{"formula": "Mg-V co-doped wurtzite AlN with 33.3% Mg and 16.7% V on the cation sites", "case": "unstressed single-domain crystal, disorder represented by a single Al24Mg16V8N48 quasirandom cell", "xc": "GGA-PBEsol", "remark": "not checked against measurements; the gap is narrow, which makes responses unsure", "piezoelectric coefficient e31 [C/m2]": -0.54, "piezoelectric coefficient e15 [C/m2]": -0.18, "effective thin-film piezoelectric coefficient e31,f [C/m2]": -2.19}
{"formula": "GaN (wurtzite), B content 16.7% of cation sites", "case": "(0001) film, -1% epitaxial strain, one Ga40B8N48 SQS supercell, single-domain state", "xc": "LDA", "remark": "not checked against measurements", "piezoelectric coefficient e31 [C/m2]": -0.56, "piezoelectric coefficient e15 [C/m2]": -0.33, "effective thin-film piezoelectric coefficient e31,f [C/m2]": -0.47}